{"compound": "rocksalt titanium(III) nitride", "space_group": "Fm-3m, no. 225", "system": "+1.5% biaxial strain in the (001) plane", "method": "DFT-PBE", "density of states within about 0.2 eV of the Fermi energy [states/eV per atom]": 0.444, "⟨v_F⟩ [10⁵ m/s]": 6.757, "elastic strain energy [meV atom⁻¹]": 7.801, "mean in-plane stress σ_∥ (positive = tensile) [GPa]": 8.775}
{"compound": "La2ZnPbSi2", "space_group": "Imm2, no. 44", "method": "DFT-PBEsol", "density of states within about 0.2 eV of the Fermi energy [states/eV per atom]": 0.381}
{"compound": "BaPt5", "space_group": "P6/mmm", "system": "+0.75% biaxial strain in the (0001) plane", "method": "DFT-r2SCAN", "density of states within about 0.2 eV of the Fermi energy [states/eV per atom]": 0.577, "elastic strain energy [meV atom⁻¹]": 1.342, "mean in-plane stress σ_∥ (positive = tensile) [GPa]": 1.573}
{"compound": "Nb3WMo3", "space_group": "R3m", "system": "+2% biaxial strain in the (0001) plane", "method": "DFT-r2SCAN", "density of states within about 0.2 eV of the Fermi energy [states/eV per atom]": 0.752, "elastic strain energy [meV atom⁻¹]": 13.87, "mean in-plane stress σ_∥ (positive = tensile) [GPa]": 6.442}
{"compound": "KSnO3", "space_group": "P4mm", "system": "+5.4% shear strain between [100] and [001]", "method": "DFT-PBE", "density of states within about 0.2 eV of the Fermi energy [states/eV per atom]": 0.986, "elastic strain energy [meV atom⁻¹]": 3.083, "shearing stress [GPa]": 1.051}
{"compound": "gallium monoarsenide", "space_group": "P6_3/mmc, no. 194", "method": "DFT-PBE", "density of states within about 0.2 eV of the Fermi energy [states/eV per atom]": 0.454, "⟨v_F⟩ [10⁵ m/s]": 8.136, "ΔE relative to the ZB phase [meV atom⁻¹]": 353.0}
{"compound": "Nb2MoReSeS7", "system": "two-dimensional crystal", "method": "DFT-r2SCAN", "density of states within about 0.2 eV of the Fermi energy [states/eV per atom]": 0.266}
{"compound": "SrCo2P2", "space_group": "I4/mmm, no. 139", "system": "+0.8% uniaxial strain along [001]", "method": "DFT (LDA)", "density of states within about 0.2 eV of the Fermi energy [states/eV per atom]": 0.917, "highest spin magnetic moment among all atomic sites [Bohr magnetons]": 0.000}